Calculated properties

crystal; symmetry; system; method; result
γ-LiAlO₂; -; point defect V(Al)⁰, relative to the pure elements, supercell of 32 atoms; DFT (PBEsol); energy of formation 13.16 eV
δ-WN; P-6m2; -; DFT (PBEsol); "D(E) averaged from about 0.2 eV below to about 0.2 eV above EF 0.501 states/eV per atom; average Fermi velocity 7.216 10⁵ m/s"